Simulation summary

At the derived from AMSET without the carriers' screening of phonons (r2SCAN's bands fitted to HSE06's, with spin-orbit coupling), and from the phonons' Boltzmann equation (r2SCAN) level, LiTiPtIn in F-43m (temperature: 300) shows a ZT_max (p-type, T = 600 K, κ_ph scaled from 300 K) of 1.14. According to r²SCAN, HgTaO3 in P-4n2 has a D_calc of 9.42 g/cc, an energy above the convex hull of competing phases of -45 meV per atom and a cohesive energy per atom of 5.70 eV/atom. According to Boltzmann equation in r2SCAN, NaGeB3 in R-3m (temperature: 300) has an isotropic average of the lattice thermal conductivity tensor at room temperature (Boltzmann transport, r2SCAN meta-GGA) of 13.26 W/m·K, a κ_lat along the lowest-conductivity axis (T = 300 K, r²SCAN) of 9.20 W/m·K, an anisotropy factor κ_lat(max)/κ_lat(min) at room temperature from the BTE with the r2SCAN meta-GGA of 1.66, a mean phonon Γ/ω at room temperature (r2SCAN BTE) of 1.68 % and an off-diagonal share of the lattice thermal conductivity at room temperature from r2SCAN Boltzmann transport of 1.76 %. At the HSE level, Ta9Co8CuGa2Ge7 in I-4m2 shows a calculated minimum direct band gap of 0.76 eV. According to r2SCANh, NaTaO3 in R-3c has an ε_∞ of 4.46, a lowest zone-center optical phonon frequency of -74 cm⁻¹ and a top of the phonon spectrum at Γ with the LO–TO correction applied of 971 cm⁻¹. According to r2SCAN+rVV10, Rb2CuNbTe4 in Fddd has a G of 6 GPa and an elastic modulus (E) of 17 GPa. According to r2SCAN+rVV10, the (010) surface of TlHg3Cd3SnAs3Se12 in P1 (remark: may be polar) has a specific surface energy of 0.52 J m⁻². At the r2SCAN+DMFT at 600 K with no U on the anions level, CrTiN2 in R-3m (double counting: following, bands: r2scan, kelvin: 600, wavelength: 5000) shows a band gap in the paramagnetic state (DMFT optics) of 0.0 eV, a DMFT-calculated reflectivity R at λ = 5000 nm of 79 %, an absorption coefficient at a wavelength of 5000 nm from dynamical mean-field theory of 21.3 per μm, a ratio of DMFT to DFT optical spectral weight up to 0.5 eV of 46 %, a solar absorptance α_s of a planar surface (DMFT) of 49 % and a DMFT-calculated visible light transmission (VLT) through a 10 nm metal layer of 36 %. At the r2SCAN+rVV10 level, OsAsSe in P21/c shows a bulk modulus B_0 of 163 GPa. At the Boltzmann equation in r2SCAN level, ordered CuBSe1.5S0.5 in C2 shows a relative coherence contribution to the lattice thermal conductivity at room temperature (r2SCAN) of 2.00 %, an anisotropy factor κ_lat(max)/κ_lat(min) at room temperature from the BTE with the r2SCAN meta-GGA of 1.11, a lattice contribution to the thermal conductivity along the least conducting axis at room temperature, calculated by solving the BTE with the r²SCAN functional of 6.77 W/m·K, a mean relative phonon linewidth at room temperature (r2SCAN) of 1.7 % and an isotropic average of the lattice thermal conductivity tensor at room temperature (Boltzmann transport, r2SCAN meta-GGA) of 7.04 W/m·K. At the r²SCAN level, Mg3TaN3F in Pm-3m shows a D_calc of 6.45 g/cc, an energy above the convex hull of competing phases of 94 meV per atom, a cohesive energy per atom of 5.16 eV/atom and a density of states at the Fermi level of 0.13 per eV per atom. At the Boltzmann equation in PET-OMat, on a structure that the potential relaxed and DFT didn't level, Cs3CuBr5 in I4/mcm (temperature: 300) shows a MLIP-predicted mean relative line width of the phonon modes at room temperature from the Peierls-Boltzmann equation of 77.71 %. According to r²SCAN, ZnHf4Se8 in F-43m has a V/N of 24.3 Å³ per atom. At the r²SCAN level, a NaCu3Co4O12(301) slab in Im-3 shows a specific surface energy of 1.25 J m⁻². According to linear response in r2SCAN, Mg6GaSi2 in P-3m1 (spin-orbit: if heavy) has an electron-phonon coupling strength of 0.23. At the r2SCAN+rVV10 level, GaSb shows a V/N of 28.5 Å³ per atom.